First-principles data

Crystal; Symmetry; System; Theory; Remark; Result
Sr2TaNbN2O4; P4bm; -; HSE12s; -; calculated band gap Eg 2.82 eV
Co₂Pt₂Cu; Imm2, No. 44; -; GGA-PBEsol; -; net spin moment 0.80 μB per atom
ScTiPbN; P6₃mc, No. 186; -; GGA-PBEsol; doubtful; energy relative to the P3̄m1 ordering with 0% unlike pairs 12.60 meV/atom
Mn₂Ir₂Co₂GaSi; P4̄m2, No. 115; -; r²SCAN; -; net spin moment 1.14 μB per atom
Hf₃O₅; C2/c, No. 15; -; GGA-PBEsol; -; calculated band gap Eg 0.00 eV
RuAl₃; P6₃/mmc, No. 194; +2% biaxial strain in the (11-20) plane, other dimensions held; MACE-MPA-0 (machine-learned potential); -; "strain energy Es 11.49 meV/atom; half-trace of the in-plane stress tensor (compression negative) 5.710 GPa"
Hf2ScN; R3m; -; AM05; -; calculated band gap Eg 0.00 eV
Mn4As3; C2/m; -; PET-OMat-S (machine-learned potential); not the ground state; mean atomic volume 15.1 A^3/atom
K2NaLaF6; P4/mcc; -; GGA-PBEsol; -; mean atomic volume 18.0 A^3/atom
D022 VAl₃; -; +1% biaxial strain in the (110) plane; GGA-PBEsol; -; "electronic density of states near the Fermi level (within about 0.2 eV) 0.257 states/eV per atom; mean Fermi velocity ⟨vF⟩ 1.996 10⁵ m/s; strain energy Es 2.849 meV/atom; half-trace of the in-plane stress tensor (compression negative) 3.170 GPa"
ordered SnZnTe₀.₇₅Se₁.₂₅; Cmm2, No. 35; Cmm2 order with 42% unlike pairs; vdW-DF; doubtful: it includes the strain energy of another functional's geometry; energy relative to the Cmm2 ordering with 58% unlike pairs 0.856 meV/atom
Sr₂Pd₄ZnPb₃; P4̄m2, No. 115; -; GGA-PBEsol; -; ΔHf -0.47 eV atom⁻¹
CdSiP2; I-42d; -1.6% uniaxial strain along [110]; HSE; -; average lateral strain 0.470 %
ScCuS₂; R3̄m, No. 166; -; DFT-LDA; -; hole effective mass (harmonic mean over directions) 0.411 m_e
MnB; Cmcm; +1% biaxial strain in the (001) plane; GGA-PBEsol; -; "electronic density of states near the Fermi level (within about 0.2 eV) 0.592 states/eV per atom; mean Fermi velocity ⟨vF⟩ 2.768 10⁵ m/s; spin polarisation in the vicinity of the Fermi level 16.49 %; highest spin moment of any atom 1.636 Bohr magnetons; strain energy Es 2.502 meV/atom; half-trace of the in-plane stress tensor (compression negative) 5.129 GPa"
Sc₃PtAu₂; P4/mmm, No. 123; -; GGA-PBEsol; -; wavenumber of the lowest-lying optical phonon at the Brillouin zone centre (negative if imaginary) 52.96 cm⁻¹